{"formula": "amorphous InGaZnO4", "case": "O atom (bonded to 2 Ga and 2 Zn; 3.17 Å from the defect) at an O vacancy holding one H (charge -1; as H on metal; the missing O was bonded to 1 In and 3 Ga; nearest metals Ga at 2.0 Å, Ga at 2.2 Å, Ga at 2.5 Å, In at 2.5 Å and In at 2.9 Å)", "xc": "r²SCAN", "remark": "such values missed their lab check; a learned potential made the glass; metals trap two of the electrons, and in HSE06 such forms are almost never as stable as charge +1", "quadrupole coupling C_Q of ¹⁷O [MHz]": -4.16, "field-gradient asymmetry η": 0.48}